Simulation summary

[r2SCAN+rVV10] SiMe4 adsorbed on bare monoclinic HfO2(001), coverage 0.95 per nm², intact (remark: the surface is metastable, as it has a lower form): shortest bond from adsorbate C to surface Hf = 2.75 Å, largest change in Si-C bond length on adsorption = 0.029 Å